single Mn adatom on freestanding graphene with one C vacancy, lattice expanded 4% in both in-plane directions, adsorption configuration, supercell of 71 atoms excluding the adatom by r2SCAN+rVV10 -> E_vac − EF on the atom's side 4.23 eV
Mo (Im-3m, #229), free-standing (100) slab, 0.63 nm thick,, 4-atomic-layer slab, ordered N adsorption on the top side at a coverage of 10.1 × 10¹⁴ atoms/cm² by DFT-r2SCAN (remark: this method missed its lab check on elements' work functions; magnetic here, unlike the bulk, perhaps spuriously) -> mean work function φ (upper and lower surfaces) 3.60 eV